compound; space group; system; theory; remark; result
ZrAuInSn; Pmmm; neutral Au vacancy, 32-atom cell; DFT-r2SCAN; -; "mean outward relaxation of the nearest neighbours around the defect -0.022 angstrom; maximum host-atom displacement 0.108 angstrom"
Sn3Pb3SSe5; No. 156; Bi-on-Sn substitution (site 2 of 3), 1-in-12 replacement; DFT-r2SCAN; doubtful; substitution energy E_sub 0.5 eV